Simulation summary

At the WC level, LiLaSb2 (space group P4/nmm) (-2.25% equibiaxial strain in (001)) (remark: doubtful) shows an electronic DOS in a window of about ±0.2 eV centered on the Fermi energy of 0.147 states/eV per atom.
According to DFT (PBEsol), PtNiTe2 (space group R3m) (-1.6% equibiaxial strain in (0001)) has an electronic DOS in a window of about ±0.2 eV centered on the Fermi energy of 0.488 states/eV per atom, an avg. Fermi velocity v_F of 7.160 10⁵ m/s, a strain energy of 4.960 meV atom⁻¹ and a mean in-plane stress (negative in compression) of -2.445 GPa.
At the r²SCAN+SOC level, ordered Ta0.4Nb0.6N (space group C2/m) (pressure: 16 GPa) shows an electronic DOS in a window of about ±0.2 eV centered on the Fermi energy of 0.329 states/eV per atom.
According to DFT (PBEsol), B2 LaMg has an electronic DOS in a window of about ±0.2 eV centered on the Fermi energy of 0.995 states/eV per atom and an avg. Fermi velocity v_F of 3.657 10⁵ m/s.